Within r2SCAN+rVV10, Tl2S (dithallium sulfide) [P63/mmc] is found to have a ρ_calc of 8.01 g cm⁻³, an energy relative to the most stable decomposition products of 25 meV per atom, a cohesive energy (E_coh) of 2.99 eV/atom and a density of states at the Fermi level of 0.02 per eV per atom. In the lab, Tl2S (R-3) shows a density of 8.39 g/cm³ (298 K) and a cohesive energy of 2.52 eV per atom (heats of formation).
antiperovskite La3PbC was studied in r2SCAN meta-GGA, where its ρ_calc equals 7.34 g cm⁻³, its energy relative to the most stable decomposition products equals -37 meV per atom, its cohesive energy (E_coh) equals 5.03 eV/atom and its density of states at the Fermi level equals 0.49 per eV per atom.
Within r2SCAN+rVV10, MgAl2S4 (magnesium thioaluminate) [C2/m] is found to have a ρ_calc of 2.72 g cm⁻³ and a cohesive energy (E_coh) of 4.45 eV/atom.
Within r2SCAN+rVV10, F4 Li8 O5 Ta2 [P2/m] is found to have a ρ_calc of 5.81 g cm⁻³, an energy relative to the most stable decomposition products of 72 meV per atom and a cohesive energy (E_coh) of 5.23 eV/atom.
As1 K1 Se2 [C2/c] was studied in r2SCAN meta-GGA, where its ρ_calc equals 3.50 g cm⁻³, its energy relative to the most stable decomposition products equals 26 meV per atom and its cohesive energy (E_coh) equals 2.89 eV/atom.
Within DFT (PBEsol), PtInTe [F-43m] is found to have a ρ_calc of 10.43 g cm⁻³ and a density of states at the Fermi level of 0.52 per eV per atom.
Within r2SCAN+rVV10, Ba4 Hg2 Te3 [P-3m1] is found to have a ρ_calc of 6.20 g cm⁻³, an energy relative to the most stable decomposition products of 47 meV per atom, a cohesive energy (E_coh) of 3.55 eV/atom and a density of states at the Fermi level of 0.31 per eV per atom.
SnNb2O6 (tin niobate) [R3m] was studied in r2SCAN+rVV10, where its ρ_calc equals 5.27 g cm⁻³, its energy relative to the most stable decomposition products equals 112 meV per atom and its cohesive energy (E_coh) equals 6.29 eV/atom.
Lu2SnO2 [I4/mmm] was studied in r2SCAN+rVV10, where its ρ_calc equals 8.89 g cm⁻³, its energy relative to the most stable decomposition products equals 35 meV per atom, its cohesive energy (E_coh) equals 6.45 eV/atom and its density of states at the Fermi level equals 0.21 per eV per atom.
Within r2SCAN meta-GGA, Mn2 Pt1 Zn1 [I4/mmm] is found to have a ρ_calc of 10.47 g cm⁻³, a cohesive energy (E_coh) of 3.87 eV/atom and a density of states at the Fermi level of 0.368 per eV per atom.
Br2 C1 Sc2 [R-3m] was studied in r2SCAN+rVV10, where its ρ_calc equals 4.38 g cm⁻³, its energy relative to the most stable decomposition products equals -56 meV per atom and its cohesive energy (E_coh) equals 5.35 eV/atom.
Within DFT (PBE), LiVO3 (lithium metavanadate) [R3c] is found to have a ρ_calc of 3.58 g cm⁻³, an energy relative to the most stable decomposition products of 89 meV per atom and a cohesive energy (E_coh) of 5.58 eV/atom. Measurements on LiVO3 (C2/c) find a density of 3.005 g/cm³ (single crystal, Archimedes).